At the LAK on r2SCAN geometries level, a Zn atom (bonded to 4 O; 3.31 Å from the defect) at interstitial H (charge -1; as H on metal; nearest metals Ga at 1.6 Å, Zn at 2.7 Å, Ga at 3.1 Å, Ga at 3.2 Å and Zn at 3.3 Å) in amorphous 1:4:1 indium-gallium-zinc oxide (remark: such values missed their lab check; a learned potential made the glass; usually not the lowest form at this charge) shows a quadrupole coupling C_Q of ⁶⁷Zn of 13.1 MHz. According to LAK on r2SCAN geometries, a Zn atom (bonded to 4 O at 1.88 to 2.11 Å) in amorphous gallium zinc oxide with an atomic Ga:Zn ratio of 1:1 (quenched structure 7, no defects) (remark: such values missed their lab check; a learned potential made the glass) has a quadrupole coupling C_Q of ⁶⁷Zn of 23.1 MHz. According to r²SCAN, a Zn atom (bonded to 4 O; 3.89 Å from the defect) at an O vacancy (charge +2; the missing O was bonded to 1 Ga and 3 Zn; nearest metals Zn at 1.8 Å, Zn at 2.1 Å, Zn at 2.3 Å, Ga at 2.5 Å and Zn at 3.2 Å) in amorphous gallium zinc oxide with an atomic Ga:Zn ratio of 1:5 (remark: such values missed their lab check; a learned potential made the glass) has a quadrupole coupling C_Q of ⁶⁷Zn of -25.1 MHz and a field-gradient asymmetry η of 0.56. According to r²SCAN, a Zn atom (bonded to 4 O; 2.74 Å from the defect) at interstitial H (charge +1; as a hydroxyl; nearest metals Ga at 2.3 Å, Zn at 2.3 Å, Zn at 2.7 Å, Ga at 2.8 Å and In at 3.0 Å) in low-density amorphous InGaZnO4 (5.53 g/cm³) (remark: such values missed their lab check; a learned potential made the glass; the sign means little, as η is near 1) has a quadrupole coupling C_Q of ⁶⁷Zn of -13.5 MHz and a field-gradient asymmetry η of 0.97. According to r2SCAN with semicore states, a Zn atom (bonded to 5 O at 1.95 to 2.26 Å) in amorphous gallium zinc oxide with an atomic Ga:Zn ratio of 1:2 (quenched structure 4, no defects) (remark: such values missed their lab check; a learned potential made the glass) has a quadrupole coupling C_Q of ⁶⁷Zn of 22.9 MHz. At the r²SCAN level, a Zn atom (bonded to 3 O; 3.65 Å from the defect) at an O vacancy holding one H (charge -1; as H on metal; the missing O was bonded to 2 In and 2 Zn; nearest metals Zn at 1.8 Å, Zn at 1.9 Å, In at 2.1 Å, In at 2.6 Å and Zn at 3.7 Å) in amorphous In-Ga-Zn oxide (In:Ga:Zn = 3:1:1) (remark: such values missed their lab check; a learned potential made the glass; it may ionize in a larger cell; metals trap two of the electrons, and in HSE06 such forms are almost never as stable as charge +1) shows a quadrupole coupling C_Q of ⁶⁷Zn of 19.0 MHz and a field-gradient asymmetry η of 0.24. At the r²SCAN level, a Zn atom (bonded to 5 O; 3.34 Å from the defect) at an O vacancy (charge 0; the missing O was bonded to 3 In; nearest metals In at 1.7 Å, In at 2.3 Å, In at 2.5 Å, In at 3.0 Å and In at 3.2 Å) in amorphous indium zinc oxide with an atomic In:Zn ratio of 2:1 (remark: such values missed their lab check; a learned potential made the glass; the structure isn't a minimum in HSE06; the sign means little, as η is near 1) shows a quadrupole coupling C_Q of ⁶⁷Zn of 20.1 MHz and a field-gradient asymmetry η of 0.96. According to r²SCAN, a Zn atom (bonded to 4 O; 2.79 Å from the defect) at an O vacancy holding one H (charge -1; as H on metal; the missing O was bonded to 3 In and 1 Zn; nearest metals In at 2.0 Å, Zn at 2.4 Å, In at 2.4 Å, In at 2.5 Å and Zn at 2.9 Å) in amorphous 2:1:3 indium-gallium-zinc oxide (remark: such values missed their lab check; a learned potential made the glass; metals trap two of the electrons, and in HSE06 such forms are almost never as stable as charge +1; includes a lasting rearrangement of the glass) has a quadrupole coupling C_Q of ⁶⁷Zn of 23.9 MHz and a field-gradient asymmetry η of 0.27. According to HSE06 on r2SCAN geometries, a Zn atom (bonded to 3 O; to 4 O without the defect; 2.64 Å from the defect) at an O vacancy holding one H (charge +1; as H on metal; the missing O was bonded to 2 Ga and 1 Zn; nearest metals Ga at 2.0 Å, Ga at 2.0 Å, Zn at 2.6 Å, Ga at 3.1 Å and Ga at 3.3 Å) in amorphous gallium zinc oxide with an atomic Ga:Zn ratio of 5:1 (remark: such values missed their lab check; a learned potential made the glass) has a quadrupole coupling C_Q of ⁶⁷Zn of 43.5 MHz. According to HSE06 on r2SCAN geometries, a Zn atom (with a share of the trapped electrons; neighbours O at 2.05, 2.07 and 2.13 Å; nearest metal Ga at 2.46 Å; 1.16 Å from the defect) at an O vacancy (charge 0; the missing O was bonded to 1 Ga and 3 Zn; nearest metals Zn at 1.2 Å, Ga at 1.9 Å, Zn at 2.3 Å, Zn at 2.6 Å and Zn at 3.6 Å) in amorphous 2:1:2 indium-gallium-zinc oxide (remark: such values missed their lab check; a learned potential made the glass) has a quadrupole coupling C_Q of ⁶⁷Zn of 32.1 MHz and a field-gradient asymmetry η of 0.36. According to r²SCAN, a Zn atom (bonded to 4 O; 3.00 Å from the defect) at interstitial H (charge -1; as H on metal; nearest metals Ga at 1.6 Å, In at 2.0 Å, Zn at 3.0 Å, Ga at 3.1 Å and In at 3.5 Å) in amorphous In-Ga-Zn oxide (In:Ga:Zn = 2:3:1) (remark: such values missed their lab check; a learned potential made the glass; usually not the lowest form at this charge; includes a lasting rearrangement of the glass) has a quadrupole coupling C_Q of ⁶⁷Zn of 28.0 MHz and a field-gradient asymmetry η of 0.85. According to r2SCAN with semicore states, a Zn atom (bonded to 5 O at 1.89 to 2.46 Å) in amorphous In-Zn oxide (In:Zn = 1:5) (defect-free, quenched sample 4) (remark: such values missed their lab check; a learned potential made the glass) has a quadrupole coupling C_Q of ⁶⁷Zn of -20.4 MHz. At the r²SCAN level, a Zn atom (bonded to 4 O; 3.64 Å from the defect) at interstitial H (charge -1; as H on metal; nearest metals In at 1.8 Å, In at 2.7 Å, Zn at 2.9 Å, In at 2.9 Å and Zn at 3.5 Å) in amorphous indium zinc oxide with an atomic In:Zn ratio of 1:1 (remark: such values missed their lab check; a learned potential made the glass; the structure isn't a minimum in HSE06; usually not the lowest form at this charge; the sign means little, as η is near 1) shows a quadrupole coupling C_Q of ⁶⁷Zn of -7.6 MHz and a field-gradient asymmetry η of 0.99. At the HSE06 on r2SCAN geometries level, a Zn atom (bonded to 4 O; 3.31 Å from the defect) at interstitial H (charge -1; as H on metal; nearest metals Ga at 1.6 Å, Ga at 2.0 Å, Ga at 2.9 Å, In at 3.0 Å and Zn at 3.3 Å) in amorphous In-Ga-Zn oxide (In:Ga:Zn = 1:3:6) (remark: such values missed their lab check; a learned potential made the glass; usually not the lowest form at this charge) shows a quadrupole coupling C_Q of ⁶⁷Zn of -33.5 MHz. At the r²SCAN level, a Zn atom (neighbours O at 1.94, 1.95 and 1.96 Å; H at 1.78 Å; nearest metal Zn at 3.12 Å; 1.78 Å from the defect) at an O vacancy with two H 4.1 and 4.2 Å away (charge 0; as two H on metals; the missing O was bonded to 4 In; the metals nearest to the vacant site are In at 2.3 Å, In at 2.6 Å, In at 2.6 Å, In at 2.8 Å and Zn at 3.0 Å) in amorphous indium zinc oxide with an atomic In:Zn ratio of 1:2 (remark: such values missed their lab check; a learned potential made the glass) shows a quadrupole coupling C_Q of ⁶⁷Zn of 23.2 MHz and a field-gradient asymmetry η of 0.47. At the HSE06 on r2SCAN geometries level, a Zn atom (bonded to 4 O; to 5 O without the defect; 2.99 Å from the defect) at interstitial H (charge +1; as a hydroxyl; nearest metals Zn at 2.4 Å, In at 2.5 Å, Zn at 2.5 Å, In at 2.6 Å and Zn at 3.0 Å) in amorphous indium zinc oxide with an atomic In:Zn ratio of 1:3 (remark: such values missed their lab check; a learned potential made the glass) shows a quadrupole coupling C_Q of ⁶⁷Zn of 23.5 MHz. According to LAK on r2SCAN geometries, a Zn atom (bonded to 4 O at 1.91 to 2.09 Å) in amorphous 1:1:4 indium-gallium-zinc oxide (quenched structure 5, no defects) (remark: such values missed their lab check; a learned potential made the glass) has a quadrupole coupling C_Q of ⁶⁷Zn of 47.5 MHz. At the r²SCAN level, a Zn atom (bonded to 4 O; 2.74 Å from the defect) at an O vacancy (charge +2; the missing O was bonded to 3 In and 1 Ga; nearest metals Ga at 2.3 Å, In at 2.6 Å, In at 2.6 Å, In at 2.6 Å and Zn at 2.7 Å) in amorphous In-Ga-Zn oxide (In:Ga:Zn = 4:1:1) (remark: such values missed their lab check; a learned potential made the glass) shows a quadrupole coupling C_Q of ⁶⁷Zn of -13.8 MHz and a field-gradient asymmetry η of 0.54. At the r²SCAN level, a Zn atom (neighbours O at 1.92, 1.92 and 1.93 Å; H at 1.70 Å; nearest metal In at 2.97 Å; 1.7 Å from the defect) at interstitial H (charge -1; as H on metal; nearest metals Zn at 1.7 Å, In at 1.9 Å, In at 2.3 Å, In at 3.1 Å and In at 3.4 Å) in amorphous indium zinc oxide with an atomic In:Zn ratio of 5:1 (remark: such values missed their lab check; a learned potential made the glass; usually not the lowest form at this charge) shows a quadrupole coupling C_Q of ⁶⁷Zn of 19.3 MHz and a field-gradient asymmetry η of 0.25. At the r²SCAN level, a Zn atom (bonded to 4 O; 2.87 Å from the defect) at an O vacancy (charge +2; the missing O was bonded to 2 In and 1 Ga; nearest metals Ga at 2.3 Å, In at 2.5 Å, In at 2.6 Å, Zn at 2.9 Å and In at 3.1 Å) in amorphous In-Ga-Zn oxide (In:Ga:Zn = 3:2:1) (remark: such values missed their lab check; a learned potential made the glass; the sign means little, as η is near 1) shows a quadrupole coupling C_Q of ⁶⁷Zn of -9.2 MHz and a field-gradient asymmetry η of 0.93. According to LAK on r2SCAN geometries, a Zn atom (bonded to 4 O; 4.00 Å from the defect) at an O vacancy holding one H (charge +1; as H on metal; the missing O was bonded to 3 In and 1 Zn; nearest metals Zn at 1.9 Å, In at 2.1 Å, In at 2.2 Å, In at 2.8 Å and Zn at 3.0 Å) in amorphous In-Ga-Zn oxide (In:Ga:Zn = 5:1:3) (remark: such values missed their lab check; a learned potential made the glass) has a quadrupole coupling C_Q of ⁶⁷Zn of 33.2 MHz. According to HSE06 on r2SCAN geometries, a Zn atom (bonded to 5 O; to 4 O without the defect; 3.43 Å from the defect) at an O vacancy with one H 2.2 Å away (charge -1; as H on metal; the missing O was bonded to 1 In and 2 Ga; the metals nearest to the vacant site are Ga at 1.0 Å, Ga at 1.8 Å, In at 2.7 Å, In at 3.0 Å and Zn at 3.4 Å) in amorphous 2:1:1 indium-gallium-zinc oxide (remark: such values missed their lab check; a learned potential made the glass; metals trap two of the electrons, and in HSE06 such forms are almost never as stable as charge +1) has a quadrupole coupling C_Q of ⁶⁷Zn of -29.5 MHz.